Calculated properties

We ran PBEsol on r2SCAN+rVV10 geometries on a free-standing (-111) film of 6 cation layers cut from monoclinic (P21/c) HfO2 (bare, doped with 2 Sc for Hf and 1 O vacancy per 44 Å² cell, dopants in the outermost cation layer) (remark: the same calculation in r2SCAN+rVV10 missed its lab check) and found that its segregation energy from the film's middle (negative if favorable) is -0.677 eV per Sc.